First-principles data

According to rev-vdW-DF2, the reaction SiFI<sub>2</sub>* → SiFI* + I* on Si-terminated ZrSi<sub>2</sub>(021) (axes c < a < b) (remark: not checked against measurements) has a reaction energy E<sub>rxn</sub>, non-interacting separate adsorbates of -0.96 eV. According to PBE0-D3(BJ) on r²SCAN+rVV10 geometries, the reaction Si-O + H2S → Si-SH + H-O of one molecule with one Si-O bond in fluorosilicate glass (SiOF) with 7% F (modelled as Si36F8O68) (at one 1.63 Å bond picked for a low product, with the attacked Si bonded to 4 O, and the leaving O to 2 Si at an angle of 128° to the bond) (remark: the same calculation in r2SCAN+rVV10 missed its lab check on reaction energies; the glass is a bond-switching model) has a product-state energy with the free molecule plus empty glass as the zero of energy (negative = more stable) of 0.06 eV. According to r²SCAN+rVV10//rev-vdW-DF2, the step CH<sub>3</sub>OH* → CH<sub>2</sub>OH* + H* on hfac-precovered Ir(211) (1.6 hfac/nm²) (1.82 nm² cell, hfac: hexafluoroacetylacetonate) (remark: not checked against measurements) has a reaction energy E<sub>rxn</sub>, non-interacting separate adsorbates of -0.60 eV. At the optB88-vdW//rev-vdW-DF2 level, CH<sub>3</sub>C(CH<sub>2</sub>)CH<sub>3</sub>(a) → CH<sub>3</sub>C(CH<sub>2</sub>)CH<sub>2</sub>(a) + H(a) on the Al-terminated (100) face of NiAl (remark: not checked against measurements) shows a reaction energy E<sub>rxn</sub>, non-interacting separate adsorbates of -0.43 eV. At the rev-vdW-DF2 level, CHCHCHCHCH* dissociation to CHCHCCHCH* + H* at the (100) surface of rhodium (remark: not checked against measurements) shows a reaction energy E<sub>rxn</sub>, non-interacting separate adsorbates of -0.42 eV. At the RPBE//r²SCAN+rVV10 level, the ligand transfer F* + AlCl(CH3)2 → CH3* + AlFCl(CH3), which hands CH3 to a top Zn atom (originally bonded to 5 F; already with 1 CH3 in place of as many F) on (110)-oriented ZnF<sub>2</sub> surface (1.65 nm² surface cell) (remark: not checked against measurements; other bonds change too; the ligand ends on another atom) shows an energy of reaction between the separated reactants and the separated products of 0.87 eV and a product desorption energy of 1.17 eV. At the optB88-vdW//rev-vdW-DF2 level, the reaction Cu(cod)* → Cu* + cod* on Al/Cu-terminated θ-CuAl2(101) (cod: 1,5-cyclooctadiene) (remark: this method puts whole depositions too far uphill) shows a reaction energy E<sub>rxn</sub>, non-interacting separate adsorbates of -0.01 eV. According to HSE06-D3(BJ)//r²SCAN+rVV10, the reaction NH3(g) → NH2* + H* (dissociative adsorption; NH2 goes to the Ga atom and H to the N atom) at two bonded surface atoms (bare Ga and bare N) on clean GaN(10-10) surface under −1.5% in-plane strain (1.28 nm² surface cell) (remark: not checked against measurements; a state may be no true minimum) has an energy of reaction, from isolated reactants to product of -2.03 eV. At the RPBE//r²SCAN+rVV10 level, the reaction Cl* + H* → HCl(g) (recombinative desorption) at two bonded surface atoms (In-Cl and P-H) on otherwise adsorbate-free InP(110) surface (1.47 nm² surface cell) (remark: not checked against measurements) shows a net reaction energy to the desorbed, separated products of 0.99 eV, a ΔE<sub>rxn</sub> (adsorbed products, before desorption) of 1.03 eV and a desorption energy of the gaseous product of -0.04 eV. According to r²SCAN+rVV10, the reaction Hf-N + HCl → Hf-Cl + H-N of one molecule with one Hf-N bond in amorphous Hf2Si2O5N2 (mean over 3 typical bonds) (remark: this method missed its lab check on reaction energies; a learned potential made the glass; the search is unsure in glasses with a metal; many such bonds gave no path; at some sites the attacked bond doesn't fully break; at some sites it includes a lasting rearrangement of the glass) has a product-state energy with the free molecule plus empty glass as the zero of energy (negative = more stable) of 0.53 eV. According to RPBE//r²SCAN+rVV10, the etch step *RuBr + *Br → RuBr2(g) (the Ru is an adatom, and takes Br from the terrace) on Ru(10-10) with 1.1 Br per nm² on its terrace (0.92 nm² cell) (remark: not checked against measurements; its electronic state is in doubt; r2SCAN+rVV10's magnetism here may be an artefact; the open-shell product is less sure) has a ΔE<sub>r</sub> for forming the separated products of 4.95 eV. According to r²SCAN+rVV10//rev-vdW-DF2, the SiH<sub>3</sub>Cl* → SiH<sub>3</sub>* + Cl* step on Si-terminated CoSi<sub>2</sub>(111) at a CH<sub>2</sub>CHCH<sub>2</sub> precoverage of 6.3 nm⁻² (surface cell area 1.12 nm²) (remark: not checked against measurements; the surface itself rearranges; the layer rearranges into a higher form than its reference, and a lower one may exist; the search may have missed a lower arrangement of the layer) has a reaction energy E<sub>rxn</sub>, non-interacting separate adsorbates of 0.58 eV. At the rev-vdW-DF2 on r²SCAN+rVV10 geometries level, the reaction Mg-O + HF → Mg-F + H-O of one molecule with one Mg-O bond in amorphous MgAl2O4 (lowest found in a search over such bonds) (remark: the same calculation in r2SCAN+rVV10 missed its lab check on reaction energies; a learned potential made the glass; the search is unsure in glasses with a metal; the attacked bond doesn't fully break; includes a lasting rearrangement of the glass) shows a product-state energy with the free molecule plus empty glass as the zero of energy (negative = more stable) of -1.65 eV. According to r²SCAN+rVV10//rev-vdW-DF2, HCOOH* → HCOO* + H* on Mo(321) precovered with 3.6 N(CH<sub>3</sub>)<sub>2</sub>/nm² (surface cell area 1.11 nm²) (remark: not checked against measurements) has a reaction energy E<sub>rxn</sub>, non-interacting separate adsorbates of -1.59 eV. According to HSE06-D3(BJ)//r²SCAN+rVV10, the reaction O-H* + Ir(acac)3 → O-Ir(acac)2* + Hacac (first ligand exchange) on OH-terminated α-Al<sub>2</sub>O<sub>3</sub>(0001) with a bridging-OH coverage of 15.3 per nm² (1.37 nm² surface cell) (remark: not checked against measurements; a structure isn't fully relaxed) has a reaction energy at the most stable site found, from separated reactants to separated products of 0.04 eV. At the rev-vdW-DF2//r²SCAN+rVV10 level, the reaction O-H* + Ti(NMe2)4 → O-Ti(NMe2)3* + HNMe2 (first ligand exchange) on bixbyite In<sub>2</sub>O<sub>3</sub>(111) ALD starting surface with 3.4 bridging hydroxyls (OH) per nm² (1.78 nm² surface cell) (remark: not checked against measurements; other bonds change too) shows an E(separated products) − E(separated reactants) of -1.53 eV, a reaction energy to the adsorbed product state, referenced to the separated reactants, before desorption of -2.11 eV and a desorption energy of the gaseous product of 0.57 eV. According to RPBE//rev-vdW-DF2, CH<sub>3</sub>* → CH<sub>2</sub>* + H* on the Mo/Si-terminated (110) surface of tetragonal MoSi<sub>2</sub> (remark: not checked against measurements) has a reaction energy E<sub>rxn</sub>, non-interacting separate adsorbates of 0.07 eV. According to r²SCAN+rVV10//rev-vdW-DF2, F transfer from adsorbed SiF<sub>3</sub>CH<sub>3</sub> to the Ni/Si-terminated NiSi(010) surface (unit cell with b < a < c) to give SiF<sub>2</sub>CH<sub>3</sub>* and F* (remark: not checked against measurements) has a reaction energy E<sub>rxn</sub>, non-interacting separate adsorbates of -0.77 eV. According to r²SCAN+rVV10, the reaction OH* + MeOH → OMe* + H2O (surface group's replacement) on hexagonal wurtzite ZnO(0001) surface hydroxylated with 5.6 bridge-bonded OH per nm² (1.08 nm² surface cell) (remark: not checked against measurements; the polar slab has an unscreened field; the product isn't quite the equation's) has an E(separated products) − E(separated reactants) of 0.14 eV, a reaction energy to the adsorbed product state, referenced to the separated reactants, before desorption of -1.24 eV and a desorption energy of the gaseous product of 1.39 eV. According to HSE06-D3(BJ)//r²SCAN+rVV10 with a CCSD(T) cluster correction, the reaction O-Al(iBu)2* + H2O → O-Al(iBu)(OH)* + isobutane (co-reactant's ligand exchange; following O-H* + Al(iBu)3 → O-Al(iBu)2* + isobutane; the grafted Al is bonded to one O and one OH of the surface) on low-cristobalite SiO<sub>2</sub>(101) carrying 4.9 single (Q³) SiOH groups per 100 Å² (1.63 nm² supercell) (remark: not checked against measurements) has a net energy change from isolated reactants to isolated products of -1.01 eV, a ΔE<sub>rxn</sub> from separated reactants to products still adsorbed on the surface of -1.36 eV and a desorption energy of the gas-phase product of 0.35 eV. According to optB88-vdW//rev-vdW-DF2, the reaction Ti(N(CH3)2)2Cl2* → Ti(N(CH3)2)2Cl* + Cl* on Al-terminated Al3Ti(110) precovered with 8.6 C per nm² (surface cell area 1.4 nm²) (remark: this method puts whole depositions too far uphill; the surface itself rearranges; the layer rearranges into a lower form than its reference; it may split as it lands; the layer rearranges into a higher form than its reference, and a lower one may exist; an adsorbed state may be short-lived; the layer has a lower arrangement that the search missed; may include a further rebuilding of the surface) has a reaction energy E<sub>rxn</sub>, non-interacting separate adsorbates of -0.75 eV. According to rev-vdW-DF2, the reaction AlBr<sub>2</sub>I* → AlBrI* + Br* on Al-terminated D023-ZrAl<sub>3</sub>(110) (remark: this method puts whole depositions too far uphill) has a reaction energy E<sub>rxn</sub>, non-interacting separate adsorbates of -0.12 eV. At the RPBE//rev-vdW-DF2 level, SiHCl<sub>3</sub>* → SiHCl<sub>2</sub>* + Cl* on the Ni-terminated (100) surface of δ-Ni<sub>2</sub>Si (b < a < c setting) with 2.9 CH<sub>2</sub>CHCH<sub>2</sub>/nm² preadsorbed (surface cell area 1.05 nm²) (remark: not checked against measurements; the layer rearranges into a higher form than its reference, and a lower one may exist; a pose with a barely broken bond is lower; an adsorbed state may be short-lived) shows a reaction energy E<sub>rxn</sub>, non-interacting separate adsorbates of -0.43 eV. According to RPBE//r²SCAN+rVV10, the reaction Ga(C2H5)3(g) + NH2* → NH(Ga(C2H5)2)* + C2H6(g) (exchange with a surface group; the two bonds swap partners) at a surface In atom on otherwise H-terminated InN(0001) (three out of four top-layer atoms carry H, as does an In next to the site, 1.30 nm² simulation cell) (remark: not checked against measurements; the surface rearranged as it relaxed) has an E(separated products) − E(separated reactants) of -0.20 eV, a reaction energy to the adsorbed product state, referenced to the separated reactants, before desorption of -0.03 eV and a desorption energy of the gaseous product of -0.17 eV. At the r²SCAN+rVV10 level, the reaction Si-N + HCl → Si-Cl + H-N of one molecule with one Si-N bond in Si<sub>2</sub>N<sub>2</sub>O in the amorphous state (reaction at one 1.87 Å bond selected for a low product state, where the attacked Si has 1 O and 3 N ligands and the departing N binds 3 Si at 89° and 153° to that bond) (remark: this method missed its lab check on reaction energies; a learned potential made the glass) shows a product-state energy with the free molecule plus empty glass as the zero of energy (negative = more stable) of -1.31 eV. According to rev-vdW-DF2//r²SCAN+rVV10, the ligand transfer F* + GeCl4 → Cl* + GeFCl3, which hands Cl to the added Al atom (originally bonded to 5 F) on α-AlF3(01-12) with one added AlF3 unit (1.92 nm² cell) (remark: not checked against measurements; the product has a lower form) has an energy of reaction between the separated reactants and the separated products of 0.67 eV and a product desorption energy of 0.38 eV. According to rev-vdW-DF2, dissociation of adsorbed HCl into adsorbed Cl and H on Si-terminated TaSi<sub>2</sub>(10-12) precovered with 5.9 Si per nm² (surface cell area 1.53 nm²) (remark: not checked against measurements; the search may have missed a lower arrangement of the layer) has a reaction energy E<sub>rxn</sub>, non-interacting separate adsorbates of -1.20 eV. At the r²SCAN+rVV10 level, the etch step *OH + *OH → *O + H2O(g) (H2O forming from OH and a neighbouring OH; once the site has reacted with 2 HF) on clean IrO<sub>2</sub>(110) slab (1.20 nm² surface cell) (remark: not checked against measurements; other bonds change too; the initial surface may have a lower form) shows a surface reaction energy before product desorption of 1.25 eV. At the HSE06-D3(BJ)//r²SCAN+rVV10 level, the reaction Si2H5* → SiH2* + SiH3* (decomposition of an adsorbed fragment; the group's SiH3 moves to a surface Ge atom that is three or more bonds from its site, and its Si atom bonds to a surface Ge atom that is two bonds from its site) at the two atoms of one dimer (Ge-Si2H5 and Ge-H) on otherwise adsorbate-free Si(001)-(2×1) capped by one monolayer of Ge (2.36 nm² surface cell) (remark: not checked against measurements; a state with two lone dangling bonds may have a lower, spin-polarized form; the reference surface relaxed to a lower form) shows a net energy change on reaction, ΔE of 0.30 eV. At the RPBE//rev-vdW-DF2 level, the reaction Al(CH3)3* → Al(CH3)2* + CH3* on Al/Ir-terminated IrAl(110) precovered with 2.9 CH2CHCH2 per nm² (1.02 nm² cell) (remark: this method puts whole depositions too far uphill; a bond is so stretched that an adsorbate may be little more than its pieces; an adsorbed state may be short-lived; it may split as it lands) shows a reaction energy E<sub>rxn</sub>, non-interacting separate adsorbates of -0.72 eV. At the ωB97M-V//r²SCAN+rVV10 level, the etch step *PH + HBr(g) → Br (on 1 Ga) + *PH-H (HBr splitting its H-Br bond; once the site has reacted with 1 HBr) on bare GaP(110) (1.25 nm² cell) (remark: not checked against measurements) shows a reaction energy referenced to the separated reactants of -0.74 eV. According to RPBE//rev-vdW-DF2, the Al(CH<sub>3</sub>CH(CH<sub>2</sub>)CH<sub>3</sub>)2(CH<sub>2</sub>CHCH<sub>2</sub>)* → Al(CH<sub>3</sub>CH(CH<sub>2</sub>)CH<sub>3</sub>)(CH<sub>2</sub>CHCH<sub>2</sub>)* + CH<sub>3</sub>CH(CH<sub>2</sub>)CH<sub>3</sub>* step on an Al-terminated Ni<sub>2</sub>Al<sub>3</sub>(10-11) slab (remark: this method puts whole depositions too far uphill) has a reaction energy E<sub>rxn</sub>, non-interacting separate adsorbates of -0.70 eV.